Computed values

| Formula | Case | Method | Remark | Result |
|---|---|---|---|---|
| gaseous CF2 | name: difluorocarbene | G0W0@ωB97X-D3(BJ)//ωB97X-D3(BJ) | not checked against measurements | binding energy of occupied level 5 (counted from the highest, with levels of like energy grouped) 20.8 eV; binding energy of occupied level 6 (counted from the highest, with levels of like energy grouped) 23.9 eV; binding energy of occupied level 7 (counted from the highest, with levels of like energy grouped) 39.3 eV |
| gaseous SiH3Cl | name: chlorosilane | G0W0@ωB97X-D3(BJ)//ωB97X-D3(BJ) | not checked against measurements | binding energy of occupied level 5 (counted from the highest, with levels of like energy grouped) 25.5 eV |